underdense amorphous InGaZnO4 of density 4.75 g/cm³, Zn atom (neighbours O at 2.00, 2.00, 2.04 and 2.18 Å; H at 1.88 Å; nearest metal In at 3.14 Å; 1.88 Å from the defect) at two interstitial H from a split H2 (charge 0; as one H on metal and a hydroxyl; the metals nearest to either H are Zn at 1.9 Å, In at 1.9 Å, Ga at 2.4 Å, In at 2.5 Å and Zn at 3.2 Å) by r2SCAN ΔSCF (remark: not checked against measurements; a learned potential made the glass) => core-electron binding energy shift ΔCEBE of Zn 2p from the Zn mean in the defect-free film 0.50 eV
Ti5Si3 (P63/mcm), H diffusing interstitially by RPBE on rescaled r2SCAN geometries (remark: not checked against measurements) => activation energy for migration along [001] neglecting zero-point energy 0.30 eV, diffusion barrier along [001] with r2SCAN zero-point correction 0.35 eV
the gas-phase protolysis SiCl4 + (CH3)2NNH2 → SiCl3NHN(CH3)2 + HCl by ωB97X-D3(BJ) => activation entropy ΔS‡ at 298 K and 1 bar for the singlet pathway from isolated reactants -169.7 J/(mol K), ΔZPE‡ (singlet, relative to separated reactants) 1.9 kJ mol⁻¹
W substituting for Co at the coincidence interface of Si-terminated CoSi2(111) with Ru(0001), one solute atom per 0.86 nm², matched at 7:13 surface cells, rotated by 5.2°, Ru strained by 2% and 2% by RPBE (remark: not checked against measurements; an idealized interface, with no sites tried inside the Ru) => segregation energy from its most stable form, off the lattice sites beside an empty Co site, in bulk CoSi2 (negative if bound) (most stable site) -1.88 eV
diamond cubic Si (Fd-3m), nearest-neighbor Se_Si–As_Si pair, charge 0, spin 1/2, about C3v symmetry, nucleus: Si with 4 Si at 2.36 Å, 3.68 Å from the atom with the most spin, mean of 6 alike by r2SCAN on HSE06 geometries (remark: probably depends on the cell's size) => Voronoi atomic spin population ρ 0.012 electrons
pristine anatase TiO2(101), C atom (bonded to 3 H and Al; C-Al 1.97 Å) of intact adsorbed AlMe2Cl, at a coverage of 0.86/nm² by r2SCAN ΔSCF on r2SCAN+rVV10 geometries (remark: its lab check passed, but had no case like this) => C 1s binding energy (referenced to the vacuum level of the adsorbate-free surface, calibrated to one measured line) 288.31 eV
monoclinic HfO2(-111), starting from the bare surface, with 2 F put in place of O at 3.1 per nm², recoil ejection of HfF from the surface, outward-normal kick to the whole HfF group incl. shared ligands, 4 Hf-O, 2 Hf-F and 1 F-Hf bonds to the surface, Hf 1.78 Å below the highest atom, 1.31 nm² cell, 0 K by RPBE on r2SCAN geometries (remark: not checked against measurements) => neutral HfF removal energy at frozen geometry 19.07 eV
InP (F-43m), PKA on the P sublattice, E_PKA = 9.09 eV, single run, coordination 4 In, 144-atom box, 0 K, recoil angle ≈3° to [111] and 68° to a PKA-to-neighbor bond vector, impact parameter b = 2.2 Å for In 4.4 Å ahead by r2SCAN molecular dynamics => excess potential energy over the defect-free crystal at t = 437.81 fs 6.86 eV
reaction 1/2 [RhCl(CO)2]2(g) + 1/3 NH3(g) → Rh(s) + 2 CO(g) + 1/6 N2(g) + HCl(g) by optB88-vdW//rev-vdW-DF2 (remark: this method missed its lab check, putting depositions too far uphill) => reaction energy (electronic) 1.95 eV, Gibbs reaction energy at 200 °C, all gases at 1 bar each 0.20 eV, Gibbs reaction energy at 300 °C, all gases at 1 bar each -0.12 eV, Gibbs reaction energy at 400 °C, all gases at 1 bar each -0.44 eV
bare Ta(110), surface Ta atom (bonded to H and 10 Ta; level with the adsorbate-free surface's top heavy atom; one of 4 alike) beside reacted H2S (split into S (on Ta) and 2 × H (on Ta)), coverage 0.81 per nm² by r2SCAN+rVV10 (remark: other products may be lower) => Ta-H bond distance 2.01 Å, shortest Ta–Ta bond length 2.76 Å, longest Ta–Ta bond length 3.36 Å
reaction CoCp2* → Co(cyclo[CCHCHCHCH])(Cp)* + H* on Co/Si-terminated CoSi(100) precovered with 10.2 H per nm², 1.56 nm² surface supercell by RPBE//rev-vdW-DF2 (remark: it binds differently on the clean surface) => ΔEa,app (covered − clean), with gas-phase reference states 0.58 eV
ZrSi2 (Cmcm), interstitial H next to a vacancy of Zr by RPBE + defect scattering theory (remark: not checked against measurements) => direction-averaged residual resistivity per atomic percent in the dilute limit 33.7 μΩ cm per at.%
product complex of the gas-phase protolysis Cu(hfac)(cod) + HCl → Cu(cod)Cl + Hhfac, singlet; Hhfac: hexafluoroacetylacetone (enol), cod: 1,5-cyclooctadiene, hfac: hexafluoroacetylacetonate by ωB97X-D3(BJ) => entropy relative to the separated reactants at 298 K and 1 bar -137.7 J/(mol K), sum of Hirshfeld charges on the atoms of the first reactant 0.27 e
aqueous-phase oxidation of the Si-Si bond of Si(OH)3-Si(SiH3)2GeH3 (SiGe cluster model) by PAA, microsolvated by 3 additional H2O, c(etchant) = 1 mol/L, oxidation in multiple steps by LC-ωPBE-D3(BJ)/SMD//B3LYP-D4 (remark: this method missed its lab check; the change with temperature is unreliable) => log10 k (Eyring, per bond, k in s⁻¹, 80 °C, 1 M etchant) -1.2
GaAlSb2 (P-4m2), Pt on Al's site, an ordered alloy by G₀W₀@r2SCAN + r2SCAN+rVV10 relaxation energies (remark: spin-orbit coupling matters here, and is left out; less sure for a partly filled d or f shell; a charge may not be stable; not converged with the cell's size; not checked against measurements) => charge-state transition level (1−/2−) referenced to the VBM 1.04 eV
interstitially incorporated Co in amorphous TiSi2O6, charge state +2, averaged over the lowest-energy site in each cell by r2SCAN (remark: this method missed its lab check; a learned potential made the glass) => dNN of Co 1.90 Å
zinc-blende ZnS, Ge_S, under the most favourable growth conditions for the dopant, Δμ_Ge = 0 eV and Δμ_S = -1.97 eV relative to the elemental phases by r2SCAN with HSE06 band edges + a polaron self-interaction correction (remark: not checked against measurements) => E_f(q = -1, EF = E_VBM) 4.53 eV
HfZrO4 (P21), Re on Zr's site, an ordered alloy by r2SCAN (remark: the spin is unsure) => unpaired-electron count n_unp at a net charge of +3 0.0, unpaired-electron count n_unp at a net charge of +2 1, unpaired-electron count n_unp at a net charge of +1 2, unpaired-electron count n_unp at a net charge of 0 3, unpaired-electron count n_unp at a net charge of -1 2, unpaired-electron count n_unp at a net charge of -2 1
solid Pt(C9H5F5NO)2 (C9H5F5NO has SMILES [O-]C(=Cc1ccccn1)C(F)(F)C(F)(F)F), molecular crystal, P21/c symmetry, primitive-cell Z = 2, hypothetical structure with the Pd analogue as template by rev-vdW-DF2 (remark: this method missed its lab check on differences between like compounds; melting and decomposition are ignored; this method overstates metal-organics' vapor pressures, on average over tenfold; this functional's sublimation energies depend on the pseudopotentials) => log10 of the vapor pressure in Pa at 25 °C -7.4, log10 of the vapor pressure in Pa at 150 °C 0.4, log10 of the vapor pressure in Pa at 200 °C 2.4, log10 of the vapor pressure in Pa at 250 °C 3.9, temperature for a sublimation pressure of 1 Torr 467 K
the second intermediate in the aqueous cleavage of the Ge-N bond of GeF3-NHGe(OH)3 (a cluster model of the oxidised surface of a nitride of Ge) by HF, 3 further explicit waters, etchant at 1 mol/L, associative path; at this point: adduct by B3LYP-D4/C-PCM => distance between the central Ge and the leaving N 1.922 Å, Ge–O distance to the incoming group 1.938 Å, new bond–leaving group bond angle 92 degrees
C_Si at the coincidence-site-lattice interface between Si-terminated NiSi2(111) and N-terminated TiN(111), most compressed Si site, solute density 1/0.88 nm⁻², coincidence cell 7:12, twist 10.9°, ε(TiN) = -2.8%, -2.8% by r2SCAN (remark: not checked against measurements; an idealized interface, with no sites tried inside the TiN) => segregation energy from its most stable form, off the lattice sites beside an empty Si site, in bulk NiSi2 (negative if bound) -0.80 eV
bare NiSi (010) substrate (Pnma axes, b < a, c), I atom (bonded to 2 Ni of the surface) of reacted TiI4 (split into I2Ti (on Ni and Si), I (on Si) and I (on Ni)), at a coverage of 0.89/nm² by PBEsol ΔSCF on r2SCAN+rVV10 geometries (remark: its lab check passed, but had no case like this; the thin slab distorts; the surface is metastable, as it has a lower form; other products may be lower) => EB(I 3d5/2) (EF = 0, calibrated to one experimental line) 619.03 eV
SiO2-on-germanium system with (001) substrate orientation, Ge dangling bond (backed by two Ge and one O) with P in place of the Ge (charge 0; 0.6 Å into the Ge from the interface; nearest its centre are P at 0.0 Å, O at 1.6 Å and Ge at 2.4 Å) in a stack by PBEsol on HSE06 geometries (remark: atoms' shifts narrowly missed their lab check; one small model of the interface) => initial-state O 1s BE with the defect minus that without it, for one atom 1.6 Å from the defect center 0.96 eV, initial-state contribution to the defect-induced Ge 2p binding-energy shift ΔEB, averaged over 2 atoms at a distance of 2.4 Å from the defect center 0.07 eV, initial-state Si 2p BE with the defect minus that without it, for one atom 3.1 Å from the defect center 0.46 eV, initial-state O 1s BE with the defect minus that without it, for one atom 3.3 Å from the defect center 0.14 eV, initial-state O 1s BE with the defect minus that without it, for one atom 3.6 Å from the defect center -0.03 eV, initial-state Ge 2p BE with the defect minus that without it, for one atom 3.6 Å from the defect center -0.02 eV
a-In–Ga–Zn–O with cation ratio In:Ga:Zn = 1:4:1, nearest metal to an H on metal at interstitial H (charge -1) by r2SCAN ΔSCF (remark: not checked against measurements; a learned potential made the glass; some sites include a lasting rearrangement of the glass; most sites probably have a lower form) => dispersion (1 s.d.) of gallium 2p core-level shifts among the 21 such sites occupied by gallium 0.26 eV, dispersion (1 s.d.) of indium 3d core-level shifts among the 6 such sites occupied by indium 0.28 eV, dispersion (1 s.d.) of zinc 2p core-level shifts among the 5 such sites occupied by zinc 0.32 eV
BAs (F-43m), substitutional C solute on the B site at a coherent (111) twin boundary, ortho-twin, in the +1 charge state by r2SCAN (VASP) => carbon Bader net charge at the nearest site to the fault plane -1.0 e, d_min(C–As) at the site closest to the fault plane 2.053 Å, off-site shift Δr(C) at the site closest to the fault 0.00 Å, Bader charge of C far from the fault -1.0 e, shortest nearest-neighbour distance d(C–As) at a site remote from the fault 2.054 Å, C off-site displacement (far from the fault plane) 0.00 Å
cubic Y2O3 (Ia-3), nearest-neighbor Si_Y–N_O pair, charge +2, on the Y site with 6 O at 2.25 to 2.33 Å, atom: Y with 5 O at 2.17 to 2.27 Å and 1 N at 2.41 Å, 2.4 Å from the defect by PBEsol ΔSCF on r2SCAN geometries (remark: such values missed their lab check, which had only other elements) => Y 3d XPS chemical shift vs. the equivalent site in the defect-free crystal 0.41 eV, Y 3d BE shift referenced to the mean over Y sites in the pristine host 0.39 eV
C (Fd-3m), Be on C's site next to S on C's site, in its lowest form at each charge by r2SCAN => V_rel (q = 0) 10.4 Å³, dE_f/dε for biaxial strain in the (001) plane, tension positive, q = 0 -522 meV/%, lowest slope of formation energy vs. tensile strain among defect orientations, uniaxial stress along [110], charge 0 -287 meV/%, maximum ∂E_form/∂ε over orientations, uniaxial tension along [110] with lateral relaxation, charge state 0 -228 meV/%
InAl3As4 (P-43m), vanadium (V, which isn't a vacancy) on Al's site, an ordered alloy by DD-RSH-CAM (remark: this method missed its lab check on levels) => spectral width of the emission at T = 300 K (h⁺ capture, initial q = -1) 0.26 eV
polar orthorhombic (Pca21) Hf0.25Zr0.75O2 with Sr on 6.25% of the cation sites and compensating vacancies on 3.12% of the O sites, stress-free, one quasi-random Zr23Hf7Sr2O62 cell, single domain, axis 1 the long one and 3 along the polarization as counted from fluorite by r2SCAN (remark: not checked against measurements) => piezoelectric constant e33 -1.35 C/m², piezoelectric constant e31 -1.46 C/m², piezoelectric constant e32 -1.97 C/m², piezoelectric constant e15 -0.41 C/m², piezoelectric constant e24 0.53 C/m²
a free-standing (111) film of 6 cation layers cut from polar orthorhombic (Pca21) HfO2, polar axis c, with 1 × (OH⁻ added on the positive face and H⁺ added on the negative face), doped with 2 Gd for Hf and 1 O vacancy per 45 Å² cell, dopants in the outermost cation layer at the polarization's positive face by r2SCAN+rVV10 (remark: not checked against measurements; includes a lasting rearrangement of the host) => mean bond-vector displacement upon doping in cation plane 1, counted from the positive polarization face 0.53 Å, mean bond-vector displacement upon doping in cation plane 2, counted from the positive polarization face 0.11 Å, mean bond-vector displacement upon doping in cation plane 3, counted from the positive polarization face 0.03 Å, mean bond-vector displacement upon doping in cation plane 4, counted from the positive polarization face 0.01 Å, mean bond-vector displacement upon doping in cation plane 5, counted from the positive polarization face 0.00 Å, mean bond-vector displacement upon doping in cation plane 6, counted from the positive polarization face 0.00 Å
the reaction Sc(MeCp)3* → Sc(cyclo[C(CH2)CHCHCHCH])(MeCp)2* + H* on Al/Sc-terminated Al3Sc(111) precovered with 6.9 CH3 per nm², 2.03 nm² cell by optB88-vdW//rev-vdW-DF2 (remark: the same calculation in rev-vdW-DF2 missed its lab check on clean surfaces' barriers; the surface itself rearranges; the layer rearranges into a higher form than its reference, and a lower one may exist) => forward activation barrier from the adsorbed reactant 1.37 eV, apparent activation energy relative to the gas-phase reactant 0.56 eV
extra rhodium atom in compacted amorphous SiO2, q = -1, EF = Eg/2 above the VBM, average of the lowest-energy sites of all cells by r2SCAN (remark: not checked against measurements; the glass is a bond-switching model) => E_sol (ref. bulk Rh) 5.12 eV, dissolution energy with respect to a free Rh atom -0.28 eV